DFT results

hexagonal Sr3RhN3 in P63/m, Sr(i)[0], 28 atoms/cell by r²SCAN+SOC -> density of states within about 0.4 eV of the Fermi energy 0.552 states/eV per atom
hexagonal TiMoB4 in P6/mmm, Va(Mo)[0], 24 atoms/cell by rVV10 -> density of states within about 0.4 eV of the Fermi energy 0.290 states/eV per atom